Simulation summary

At the RPBE on r2SCAN geometries level, the Ir$_\text{C}$ defect in Ti$_{3}$SiC$_{2}$ (space group P6$_{3}$/mmc) (remark: not checked against measurements) shows a solution energy of Ir relative to bulk Ir and diamond of 4.94 eV.